DFT-r2SCAN predicts that the (010) surface of NaUP3O11 in P21/c (ending in NaO over 2 O) has a calculated gap at face of 2.46 eV. DFT-r2SCAN predicts that the (100) face of ordered CaIn4.5Ga0.5 in P4/mmm, No. 123 (terminated by Ca2In3Ga over 6 In) has a work function of 3.30 eV. r2SCAN with HSE06 band edges gives the oxygen self-interstitial (O_i) in Li7TaO6 in R3, No. 146 a transition level above valence band (+2/+1) of 0.78 eV, a transition level below conduction band (+2/+1) of 5.32 eV, a transition level above valence band (+1/0) of 0.98 eV, a transition level below conduction band (+1/0) of 5.12 eV, a transition level above valence band (0/-1) of 3.16 eV and a transition level below conduction band (0/-1) of 2.94 eV. r2SCAN on a learned potential's paths predicts that oxygen vacancy hopping in distrontium cuprate (Sr2CuO3) in Immm, No. 71 (ion charge: -2, path: the easiest that leads in all three directions) has a migration barrier in all three directions of 3.08 eV. r2SCAN+rVV10 predicts that the (1110) face of ordered Hg0.4Cd0.6Se0.2S0.8 in I-4m2, No. 119 (terminated by Hg2Cd3SeS4 over Hg2Cd3SeS4) has a tensile surface stress averaged over directions of 0.2 N/m. r2SCAN+rVV10 with HSE06 band edges predicts that interstitial Fe in zinc-blende InSb in F-43m (remark: further charges may be stable) has a transition level above valence band (+2/+1) of 0.09 eV and a transition level below conduction band (+2/+1) of 0.27 eV. DFT-r2SCAN gives the (110) face of cesium dodecaborate (Cs2B12H12) in Fm-3, No. 202 (terminated by H over 2 H, B and B2H2, from the bulk band edges) an electron affinity of 1.49 eV. DFT-r2SCAN gives the (001) face of ordered ScIn0.75Al0.25 in P4/mmm, No. 123 (terminated by Sc over Al) a work function of 3.70 eV.